| crystal | symmetry | method | result |
|---|---|---|---|
| Na3Li3Cr2F12 | Ia-3d | r2SCAN+U | absolute value of the nuclear quadrupole coupling constant of lithium 0.019 MHz; highest pure quadrupole resonance frequency of lithium 0.010 MHz; chromium electric field gradient (Vzz) -0.73 ×10²¹ V/m²; EFG asymmetry parameter η at the Cr site 0.00; absolute value of the nuclear quadrupole coupling constant of chromium 2.65 MHz; highest pure quadrupole resonance frequency of chromium 1.33 MHz |
| Ba2PdAg3Sb4 | P-4m2 | r2SCAN+rVV10 | absolute value of the nuclear quadrupole coupling constant of palladium 10.6 MHz; highest pure quadrupole resonance frequency of palladium 3.18 MHz |